Calculated properties

compound  space group  case  functional  double acceptor level (-1/-2) above Ev [eV]  double acceptor level (-1/-2) below Ec [eV]  triple acceptor level (-2/-3) above Ev [eV]  triple acceptor level (-2/-3) below Ec [eV]
BaNb2O6 (barium niobium oxide)  Pbam, No. 55  Co substitutional on Nb (Co_Nb)  r2SCAN with HSE06 band edges  1.70  2.38  2.74  1.34